Al substituting for Ti at the coincidence interface of C54 TiSi2(001) with Si-terminated 3C-SiC(111), one solute atom per 0.59 nm², matched at 3:7 surface cells, rotated by 10.7°, SiC strained by 1.6% and 1%, with a the shortest axis and c the longest / r2SCAN (remark: not checked against measurements; an idealized interface, with no sites tried inside the SiC) / segregation energy at the most stable site, relative to a substitutional site in bulk TiSi2 (negative = favorable segregation): -1.27 eV
Sn on the Ti site at the (011) twin boundary in C54 TiSi2, substituting on the most compressed Ti site, one solute atom per 1.13 nm², with a the shortest axis and c the longest / r2SCAN (remark: not checked against measurements) / energy change on moving the solute from a substitutional site in bulk TiSi2 to the segregation site: 0.29 eV
Ti substituting for Si at the metastable form of the coincidence interface of C54 TiSi2(001) with N-terminated wurtzite AlN(000-1), substituting for Si 0.8 Å from the interface plane, one antisite atom per 0.79 nm², matched at 4:9 surface cells, rotated by 0.1°, AlN strained by 2.5% and 1.9%, with a the shortest axis and c the longest / r2SCAN (remark: not checked against measurements; an idealized interface, with no sites tried inside the AlN; the clean interface may be only metastable) / energy change on moving the solute from a substitutional site in bulk TiSi2 to the segregation site: -1.14 eV
S substituting for Si at the coincidence interface of C54 TiSi2(001) with Ru(0001), substituting on the most open Si site, one solute atom per 0.79 nm², matched at 1:3 surface cells, rotated by 29.9°, Ru strained by 2% and 1.4%, with a the shortest axis and c the longest / r2SCAN (remark: not checked against measurements; an idealized interface, with no sites tried inside the Ru) / energy change on moving the solute from a substitutional site in bulk TiSi2 to the segregation site: -0.19 eV
Cl substituting for Ti at the coincidence interface of C54 TiSi2(001) with two sheets of graphene, one solute atom per 0.59 nm², matched at 1:4 surface cells, rotated by 0.1°, graphene strained by -2.8% and -3.4%, with a the shortest axis and c the longest / r²SCAN+rVV10 (remark: not checked against measurements; an idealized interface, with no sites tried inside the graphene; the solute relaxes over 1 Å off that site) / segregation energy at the most stable site, relative to a substitutional site in bulk TiSi2 (negative = favorable segregation): -4.94 eV
Cl substituting for Ti at the coherent interface of C54 TiSi2(001) with O-terminated α-quartz SiO2(0001), one solute atom per 0.59 nm², matched at 1:1 surface cells, rotated by 0.1°, SiO2 strained by -2.9% and -3.4%, with a the shortest axis and c the longest / PBEsol (remark: not checked against measurements; an idealized interface, with no sites tried inside the SiO2; the solute relaxes over 1 Å off that site) / segregation energy at the most stable site, relative to a substitutional site in bulk TiSi2 (negative = favorable segregation): -3.71 eV
Si substituting for Ti at the coincidence interface of C54 TiSi2(001) with Ti-terminated TiN(111), substituting on the most compressed Ti site, one antisite atom per 1.38 nm², matched at 7:19 surface cells, rotated by 4.2°, TiN strained by -3.1% and -3.6%, with a the shortest axis and c the longest / r2SCAN (remark: not checked against measurements; an idealized interface, with no sites tried inside the TiN; the host has moments that may be an artifact; the interface was relaxed in a higher electronic state) / energy change on moving the solute from a substitutional site in bulk TiSi2 to the segregation site: -0.93 eV
S substituting for Si at the coincidence interface of C54 TiSi2(001) with bcc Ta(110), substituting for Si 0.6 Å from the interface plane, one solute atom per 1.18 nm², matched at 6:15 surface cells, rotated by 10.7°, Ta strained by 1.6% and 0.2%, with a the shortest axis and c the longest / r2SCAN (remark: not checked against measurements; an idealized interface, with no sites tried inside the Ta) / energy change on moving the solute from a substitutional site in bulk TiSi2 to the segregation site: -0.60 eV